Calculated properties

Task: estimate the LAK on r2SCAN geometries result for an H atom (of a hydroxyl; nearest O at 0.983 and 1.90 Å; its O has Ga at 1.98 Å (which has 5 O), Zn at 2.08 Å (5 O), Zn at 2.25 Å (5 O)) at interstitial H (charge +1; as a hydroxyl; nearest metals Zn at 2.5 Å, Ga at 2.5 Å, Zn at 2.5 Å, Zn at 2.6 Å and Ga at 2.8 Å) in non-crystalline Ga-Zn oxide of metal composition Ga:Zn = 1:1 (remark: such values missed their lab check, which had only other elements; a learned potential made the glass; includes a lasting rearrangement of the glass).
Answer: quadrupolar coupling C_Q(²H) 0.240 MHz and quadrupolar asymmetry 0.03